Computed values

| compound | space group | system | method | remark | result |
|---|---|---|---|---|---|
| difluorochloronium hexafluoroarsenate | C2/c | - | r2SCAN+rVV10 | - | E_f -1.7 eV/atom |
| LiB3O2N2 | P21/m | - | HSE | - | atomic volume 11 Å³/atom |
| WTi3 | P21/m | - | r²SCAN | - | E_f 0.0 eV/atom |
| ordered CdSe0.25S0.75 | Pmn21 | - | AMSET (on r2SCAN's bands) | - | photodiode electron mobility μ_n 289.6 cm² V⁻¹ s⁻¹; photodiode hole mobility μ_h 13.8 cm² V⁻¹ s⁻¹ |
| PdBaP | P21/c | - | Boltzmann equation in r2SCAN+rVV10 | - | fraction of the phonon thermal conductivity carried by interband tunneling at 300 K (r2SCAN BTE) 5.11 %; ratio of maximum to minimum directional lattice thermal conductivity at 300 K from the Boltzmann transport equation with the r2SCAN functional 1.70; worst-direction phonon thermal conductivity k_ph at 300 K (Boltzmann transport, r2SCAN) 1.91 W/(m·K); mean relative spectral width of the phonon modes at 300 K from Boltzmann transport theory at the r²SCAN level 1.91 %; r²SCAN+rVV10 κ_l,avg at T = 300 K 2.64 W/(m·K) |
| Al3AuFe3Cs4H18 | P-1 | - | r2SCAN+rVV10 | - | E_f -0.2 eV/atom |
| GaPt7 | Fm-3m | - | r2SCAN with the coupling to phonons | - | γ (r2SCAN) 36.43 mJ/(mol K²) |
| GaCuTeSe(20-1) slab | Cc | - | r2SCAN+rVV10 | - | γ_surf 0.5 J m-2 |
| CaLaCuHgO4 | P3m1 | temperature: 300 | Boltzmann equation in PET-MAD, on a structure that the potential relaxed and DFT didn't | - | average κ_L at 300 K (MLIP, BTE) 3.63 W/(m·K); isotropic average of κ_l at 300 K in the absence of isotopic disorder (MLFF-based Boltzmann transport calculation) 3.65 W/(m·K); mean frequency-normalised phonon linewidth at 300 K from MLIP-based Boltzmann transport 3.02 %; coherence fraction κ_C/κ_L at 300 K (MLIP, BTE) 3.35 %; four-phonon scattering rate normalized to the total rate for heat-carrying phonons at 300 K (BTE with MLP force constants) 10.2 %; phonon mean free path at which the normalized cumulative κ_L reaches 0.5 (BTE with an MLFF, T = 300 K) 40.7 nm |
| BiCuSr2 | Fm-3m | temperature: 300, carriers: electrons, doping: 19 | r²SCAN | - | AMSET electron mobility along the second-best axis at 300 K 909 cm² V⁻¹ s⁻¹; relative contribution of polar optical phonons to electron scattering in the pure crystal at 300 K 87 %; electron POP scattering rate at 300 K (undoped crystal) 10.5 per ps; μ_e (n = 10¹⁹ cm⁻³, 300 K, AMSET) 688 cm² V⁻¹ s⁻¹; electrical conductivity at an electron concentration of 10¹⁹ cm⁻³ and 300 K (AMSET) 1104 S/cm; electron DP constant 3.1 eV |
| delafossite CoCuO2 | - | element: Co | PBEsol+U+V | - | mean Hubbard parameter U from linear-response calculations 8.66 eV; average metal–ligand intersite Hubbard V from linear response 1.11 eV; d-state share of the valence band edge calculated with PBEsol+U+V 80 % |
| Sr2AuSi3 | Pmma | - | r²SCAN | - | ρ 5.36 g/cm3; decomposition energy (negative if stable) 13 meV/atom; E_coh 4.18 eV/atom; D(E_F) 0.21 per eV per atom |
| ZnCuGe3P5 | P1 | - | r2SCAN+rVV10 | - | bulk modulus K 91 GPa |
| Ir3Pt2Tl3Te10 | C2/m | - | r²SCAN | - | atomic volume 30 Å³/atom |
| LaPt3Se4 | Pm-3n | - | r2SCAN, quasi-harmonic to first order | - | α_V/3 at 300 K (r2SCAN) 6.9 ppm/K; linear thermal expansivity α averaged from 300 K to 1000 K using the r2SCAN meta-GGA 7.2 ppm/K; Grüneisen γ (300 K, r²SCAN) 1.22; α_V B_T (300 K, r²SCAN) 2.22 MPa/K |
| LiGaS2 | Pna21 | - | Meep, on r2SCAN with the gap of HSE06 | - | wire-grid polarizer extinction ratio at 193 nm 41.1 dB; WGP transmittance at 193 nm 18 % |
| Se8S | C2 | - | HSE | - | computed min. direct gap 2.03 eV |
| Ta3Ge | P42/n | - | r²SCAN | - | E_f -0.3 eV/atom |
| Bi2O7Se2 | P42/ncm | - | r2SCAN+rVV10 | - | computed E_gap 2.7 eV |
| SrGe8O2 | P-3m1 | temperature: 300 | Boltzmann equation in PET-MAD, on a structure that the potential relaxed and DFT didn't | - | coherence fraction κ_C/κ_L at 300 K (MLIP, BTE) 1.24 %; four-phonon scattering rate normalized to the total rate for heat-carrying phonons at 300 K (BTE with MLP force constants) 7.7 %; phonon mean free path at which the normalized cumulative κ_L reaches 0.5 (BTE with an MLFF, T = 300 K) 88.1 nm; MLIP lattice thermal conductivity in the a direction at 300 K from the phonon BTE 17.12 W/(m·K); lattice thermal conductivity along the b axis at 300 K from the Boltzmann transport equation with a machine-learning potential 17.12 W/(m·K); κ_L along c at 300 K (MLIP-BTE) 14.36 W/(m·K) |
| Al2AgAsTe2 | I-4m2 | - | r2SCAN+rVV10 | - | ρ 4.94 g/cm3; decomposition energy (negative if stable) 37 meV/atom; E_coh 3.55 eV/atom |
| Lu2TiO5 | Cmcm | - | G0W0 with spin-orbit coupling | - | computed E_gap 5.3 eV |
| mercury(II) metavanadate | Pbcn | - | a fit to the RPA's screening (on r2SCAN's bands) | - | reciprocal screening length 1.41 Å⁻¹ |
| Al2GaSi2As3(11-21) slab | P63mc | - | r2SCAN+rVV10 | may be polar | γ_surf 1.1 J m-2 |
| sulvanite-type copper vanadium telluride | P-43m | temperature: 600, bands: hse06, carriers: electrons, doping: 19 | AMSET without the carriers' screening of phonons (r2SCAN's bands fitted to HSE06's, with spin-orbit coupling) | - | Seebeck coefficient calculated with AMSET at 600 K and an electron concentration of 10¹⁹ cm⁻³ -531 μV K⁻¹; (S²σ)_max (n-type, T = 600 K, AMSET) 50.7 μW/(cm K²); n-type PF_max at 600 K (AMSET, best axis) 50.7 μW/(cm K²); AMSET n-type PF_best/PF_worst at 600 K and the optimal doping for the best axis 1.0; maximum n-type thermoelectric figure of merit at 600 K for an assumed κ_L 1.49 |
| α-rhodium(III) oxide | - | temperature: 300, grain: 20 | r²SCAN | - | κ_ph ∥ c (300 K, BTE, r2SCAN) 67.17 W/(m·K) |
| GaCu3Se4 | Pmn21 | - | r²SCAN | - | bulk modulus K 72 GPa |
| AcCrO3 | Pm-3m | - | GGA-PBEsol | - | shear modulus 112 GPa; Young's modulus 284 GPa |
| Cu2AgSr3O6 | Cmcm | - | r2SCAN+U | - | magnetic moment per atom 0.0 μ_B/atom |
| InZn3PS3 | R3m | - | HSE | - | computed min. direct gap 2.38 eV; computed band gap with SOC 2.37 eV |
| AlInMgS4 | I-4 | - | r2SCAN+rVV10 | - | magnetic moment per atom 0.0 μ_B/atom |
| Os2RuTi3 | P-3m1 | - | r²SCAN | - | magnetic moment per atom 0.0 μ_B/atom |